{"formula": "Ni6Zn2C", "sg": "Fm-3m", "xc": "PET-OMat-S (machine-learned potential)", "remark": "without LO-TO splitting", "highest zone-center phonon frequency [cm⁻¹]": 657}
{"formula": "Mg2PdAl", "sg": "P63/mmc", "xc": "EAM (force field)", "remark": "without LO-TO splitting", "highest zone-center phonon frequency [cm⁻¹]": 304}